## nickel disilicide (Fm3̄m, no. 225), P on Si's site near Si on Ni's site
r2SCAN + defect scattering theory results
remark: not checked against measurements; the real crystal may never be dilute in its defects
residual resistivity increase per at.% of defects, dilute limit: 22.0 μΩ cm per at.%

## Al2Ca (Fd-3m), interstitial O next to a vacancy of Ca
r2SCAN + defect scattering theory results
remark: not checked against measurements
residual resistivity increase per at.% of defects, dilute limit: 16.2 μΩ cm per at.%

## Al₆Re (Cmcm, no. 63), complex formed by a nitrogen interstitial and a vacant rhenium site
r2SCAN + defect scattering theory results
remark: not checked against measurements; only the initial slope, as a whole at.% may add far less; another form has nearly the same energy
isotropic average of the dilute-limit defect resistivity per at.%: 145 μΩ cm per at.%
a-axis residual resistivity per atomic percent in the dilute limit: 235 μΩ cm per at.%
dρ_0,b/dc (c → 0): 99.8 μΩ cm per at.%
out-of-plane (c-axis) residual resistivity per at.%, dilute limit: 101 μΩ cm per at.%

## Al₃Y (P6₃/mmc, no. 194), complex formed by an oxygen interstitial and a vacant yttrium site
RPBE + defect scattering theory results
remark: not checked against measurements
isotropic average of the dilute-limit defect resistivity per at.%: 61.5 μΩ cm per at.%

## titanium trialuminide (I4/mmm, no. 139), complex formed by an oxygen interstitial and a vacant aluminum site, vacancy on the 2b Al site, in a hole beside the vacant site, D022 structure
LAK + defect scattering theory results
remark: not checked against measurements
isotropic average of the dilute-limit defect resistivity per at.%: 20.3 μΩ cm per at.%

## scandium monosilicide (Cmcm, no. 63), complex formed by a carbon interstitial and a vacant scandium site, in a hole beside the vacant site
LAK + defect scattering theory results
remark: not checked against measurements; probably only metastable against splitting into two defects
isotropic average of the dilute-limit defect resistivity per at.%: 67.2 μΩ cm per at.%

## zirconium trialuminide (I4/mmm, no. 139), complex formed by an oxygen interstitial and a vacant zirconium site, D023 structure
RPBE + defect scattering theory results
remark: not checked against measurements
isotropic average of the dilute-limit defect resistivity per at.%: 64.1 μΩ cm per at.%